compound, system, theory, "distance from the Ba atom to its nearest neighbour, Se (charge -2) [Å]", displacement of the Ba atom from the lattice site (charge -2) [Å]
2H-tungsten(IV) selenide, Ba atom occupying a W lattice site (Ba_W), DD-RSH-CAM, 2.87, 0.06